Calculated properties

According to r2SCAN meta-GGA, Na3Al2P3O12 (C2/c) (gap: G0W0, wavelength: 193, thickness: 500) has a theoretical Kane energy EP of the lowest direct interband transition of 0.00 eV. According to r2SCAN meta-GGA, Ca3TeO6 (P21/c) (gap: HSE06, wavelength: 589, thickness: 500) has a theoretical Kane energy EP of the lowest direct interband transition of 0.00 eV. At the r²SCAN+rVV10 level, InScF6 (R-3) (gap: HSE06, wavelength: 589, thickness: 500) shows a theoretical Kane energy EP of the lowest direct interband transition of 0.00 eV. At the r²SCAN+U level, MoTeO6 (R-3) (gap: HSE06, wavelength: 589, thickness: 500) shows a theoretical Kane energy EP of the lowest direct interband transition of 0.13 eV. According to r2SCAN meta-GGA, GaCuCl4 (P-42c) (gap: HSE06, wavelength: 193, thickness: 500) has a theoretical Kane energy EP of the lowest direct interband transition of 0.02 eV. At the r²SCAN+rVV10 level, CuBa2O2I (Pmmn) (gap: HSE06, wavelength: 589, thickness: 500) shows a theoretical Kane energy EP of the lowest direct interband transition of 0.02 eV. At the r²SCAN+rVV10 level, ordered GaSb0.5P0.5 (I-42d) (gap: HSE06, wavelength: 589, thickness: 500) shows a theoretical Kane energy EP of the lowest direct interband transition of 5.63 eV. According to r²SCAN+rVV10, GaAsO4 (P-421m) (gap: HSE06, wavelength: 589, thickness: 500) has a theoretical Kane energy EP of the lowest direct interband transition of 0.00 eV. According to r²SCAN+rVV10, SrCsH3 (Pm-3m) (gap: HSE06, wavelength: 589, thickness: 500) has a theoretical Kane energy EP of the lowest direct interband transition of 2.18 eV.